Q: What does DFT (r2SCAN) give for In2BiSbSe4 (P2/m, monoclinic) (+1.6% biaxial strain in the (001) plane, other dimensions held)?
A: The mean biaxial stress (tension positive) is 1.539 GPa.

Task: estimate the hybrid DFT (HSE06) result for tungsten triselenide (Pm-3m, cubic) (+0.8% biaxial strain in the (001) plane).
Answer: mean biaxial stress (tension positive) 1.379 GPa

Q: What does DFT (PBEsol) give for zinc metavanadate (C2, monoclinic) (-0.75% biaxial strain in the (100) plane) (remark: doubtful)?
A: The mean biaxial stress (tension positive) is -0.935 GPa.

Task: estimate the vdW-DF3-opt1 result for KAlSbH (R3m, rhombohedral) (+2% biaxial strain in the (0001) plane, other dimensions held).
Answer: mean biaxial stress (tension positive) 1.690 GPa

Q: What does DFT-LDA give for GeAs2Te4 (R-3m, rhombohedral) (+2.4% biaxial strain in the (0001) plane)?
A: The mean biaxial stress (tension positive) is 2.113 GPa.

Q: What does rVV10 give for orthorhombic antimony selenide (-2% biaxial strain in the (010) plane)?
A: The mean biaxial stress (tension positive) is -1.014 GPa.

Task: estimate the rVV10 result for zirconium monotelluride (P4/nmm, tetragonal) (-2.4% biaxial strain in the (001) plane).
Answer: mean biaxial stress (tension positive) -4.829 GPa

Task: estimate the HISS result for SnSi4Ge2C (Cm, monoclinic) (-4.5% biaxial strain in the (001) plane).
Answer: mean biaxial stress (tension positive) -6.840 GPa

Q: What does WC give for GaB2P3 (P3m1, trigonal) (-0.8% biaxial strain in the (0001) plane) (remark: doubtful: the k-mesh, or the interpolation on it, may be too coarse)?
A: The mean biaxial stress (tension positive) is -1.621 GPa.

Q: What does rVV10 give for Sb2S2Se (R-3m, rhombohedral) (-2.25% biaxial strain in the (0001) plane)?
A: The mean biaxial stress (tension positive) is -2.260 GPa.

Task: estimate the N12 result for Sn6STe5 (P-3m1, trigonal) (-4.5% biaxial strain in the (10-10) plane).
Answer: mean biaxial stress (tension positive) -3.026 GPa

Task: estimate the r²SCAN-L result for TiAg3 (P63/mmc, hexagonal) (-1% biaxial strain in the (0001) plane) (remark: doubtful).
Answer: mean biaxial stress (tension positive) -2.091 GPa

Task: estimate the DFT (PBEsol) result for CuMoO4-III (P-1) (-4.5% biaxial strain in the (010) plane) (remark: not the ground state; doubtful).
Answer: mean biaxial stress (tension positive) -9.391 GPa

Task: estimate the r²SCAN+SOC result for AgAuSn8 (C222, orthorhombic) (+2% biaxial strain in the (100) plane).
Answer: mean biaxial stress (tension positive) 1.680 GPa

Task: estimate the DFT (r2SCAN) result for Ba3Sc4O9 (R-3, rhombohedral) (+3% biaxial strain in the (11-20) plane).
Answer: mean biaxial stress (tension positive) 7.539 GPa

Q: What does DFT (PBEsol) give for CaPbHf2O6 (Imm2) (+3% biaxial strain in the (100) plane)?
A: The mean biaxial stress (tension positive) is 8.730 GPa.